Within HISS, a W vacancy near the interface of amorphous Al2O3 on monolayer WSe2 (z = 3.2 Å into the ML WSe2 from interface 2, site with 6 Se nearest neighbours) (remark: one site in one model; one charge is only metastable; includes a wider rearrangement of the stack; the carrier is trapped on other atoms nearby; not converged with the cell's size; a broken-symmetry spin state; the same calculation in HSE06 missed its lab check) is found to have a -3/-4 transition energy above the valence-band top of single-layer WSe2 of 2.00 eV.